LaCu2Ge2 (100) surface in I4/mmm, 6.4 Å thick
functional: rev-vdW-DF2
density of states N(E) averaged over approximately EF ± 0.2 eV: 0.570 states/eV per atom

In2PSb in R3m, Pb_In center (next to 3 P and 1 Sb), site fraction 1/14
functional: PBE+D3(BJ)
remark: doubtful
density of states N(E) averaged over approximately EF ± 0.4 eV: 0.148 states/eV per atom

NiAl4 in C2/m, neutral V_Ni center, Ni-rich case, periodic cell with 30 atoms
functional: PET-OMat-S (machine-learned potential)
defect formation enthalpy ΔHf: 1.4 eV

In3GaAs4 in R3m, Pb_Ga center, site fraction 1/4
functional: PET-OMat-S (machine-learned potential)
ΔE_sub: 0.9 eV